Task: estimate the r2SCAN result for the MgPd₂Sn₂(010) surface [Pmmn, No. 59].
Answer: surface formation energy 0.88 J m⁻²

Q: What does r²SCAN+rVV10 give for the (010) surface of P4O7 [P21/c]?
A: The surface formation energy is 0.17 J m⁻².

Q: What does r2SCAN give for the (201) surface of TaNb3C4 [Cmmm]?
A: The surface formation energy is 1.60 J m⁻².

Q: What does r2SCAN give for the RhSbZr(210) surface [F4̄3m, No. 216] (remark: may be polar)?
A: The surface formation energy is 1.87 J m⁻².